Crystal & Symmetry & Case & experiment & Functional & Computed band gap [eV] \\
\hline
Cs$_2$PbO$_3$ & Cmc2$_1$ & - & - & HSE06@PBE & 2.95 \\
WMoSe$_3$Te & P3m1 & - & - & PBEsol & 0.60 \\
Cs2LiPb3I9 & P-3m1 & - & - & HSE06 & 2.01 \\
Mo$_2$SbS$_2$ & P2$_1$/m & (001) in-plane biaxial strain of -3%, no out-of-plane cell relaxation & - & WC & 0.00 \\
Ag$_2$ZnSiSe$_4$ & C2 & chemically ordered, I$\bar{4}$ & - & LDA & 0.53 \\
rutile HfO$_2$ & - & - & HfO2 (phase not stated): band gap 6.0 eV (gate oxide) & PBE & 3.93 \\
KNa$_2$SbI$_6$ & P4/m & - & - & PBE & 0.30 \\
AlBAs$_2$ & I2$_1$2$_1$2$_1$ & -3% strain along [001], no Poisson relaxation & - & PBEsol & 0.51 \\
KLiTaNbO6 & R3 & - & - & HSE06@PBE & 4.46 \\
ScTeCl & - & two-dimensional structure, constrained to the GaTeCl lattice & - & PBEsol & 1.86 \\
Ti$_2$VCN$_2$ & C2/m & -1.5% isotropic strain within the (100) plane & - & PBE & 0.00 \\
Nb4CN3 & Cmmm & +1.12% shear strain between [001] and [010] & - & r2SCAN & 0.00 \\
SnGe$_2$Si$_3$N$_8$ & Pm & -2.4% isotropic strain within the (010) plane & - & r2SCAN & 3.16 \\
GaAlAsBi & I212121 & +1% biaxial strain in the (001) plane & - & LDA & 0.00 \\
AlB$_2$N$_3$ & Fmm2 & pressure: 2 GPa & - & GW (G0W0 from PBE) & 4.00 \\
Ag2InGaS4 & I-4 & -2.4% uniaxial strain along [001] & - & PBE & 0.64 \\
MgCdSn$_2$O$_4$ & Pm & pressure: 12 GPa & - & PBE+D3(BJ) & 0.31 \\
NaFeO2 & R-3m & spins ferromagnetic & - & LDA & 0.00 \\
ZrSi$_4$GeN$_8$ & I$\bar{4}$ & - & - & r2SCAN & 2.92 \\
GeIn2Te4 & - & sheet, -0.75% biaxial strain in its plane & - & r2SCAN & 0.00 \\
P$_2$Te$_2$Se & - & two-dimensional structure & - & HSE06 & 0.97 \\
Li6CuAl & P-6m2 & - & - & r²SCAN+D3(BJ) & 0.00 \\
Sn$_2$S$_3$Se & Cm & Cm ordering, 42% unlike pairs & - & HSE06+D3(BJ) & 1.52 \\
CrWN2 & P-6m2 & -1% biaxial strain in the (0001) plane & - & revPBE & 0.00 \\